Within r2SCAN+rVV10, the etch step (*O)2SiF2 + HF(g) + NH3(g) → (*O)SiF3 + *OH + NH3(g) (HF breaking the Si-O back bond, with NH3 as the proton's relay; once the site has reacted with 1 HF) on α-cristobalite SiO2(101) with 4.9 F per nm² (1.63 nm² cell) (remark: the saddle covers only a later part of the step; charges from the smooth valence density) is found to have a Bader effective charge of the reacting Si atom at the reaction's saddle point of 3.28 e, a Bader effective charge of the reacting O atom at the reaction's saddle point of -1.50 e, a Bader effective charge of the reacting F atom at the reaction's saddle point of -0.84 e and a Bader effective charge of the reacting N atom at the reaction's saddle point of -1.26 e. The etch step (*N)2(*NH)SiF + HCl(g) → (*N)(*NH)SiClF + *NH (HCl breaking the Si-N back bond (to *N)) on β-Si3N4(0001) with a NH2 coverage of 6.0 nm⁻² and a NH coverage of 6.0 nm⁻² (1.50 nm² cell) was studied in r2SCAN+rVV10 (remark: the saddle covers only a later part of the step), where its atomic charge of the reacting Si atom at the transition state from Bader analysis equals 3.12 e, its atomic charge of the reacting N atom at the transition state from Bader analysis equals -1.94 e, its atomic charge of the reacting Cl atom at the transition state from Bader analysis equals -0.76 e and its atomic charge of the reacting H atom at the transition state from Bader analysis equals 0.36 e.